Simulation summary

MgNi2(BO3)2 in Pnnm, (101) surface | r2SCAN+U | ionization energy 6.41 eV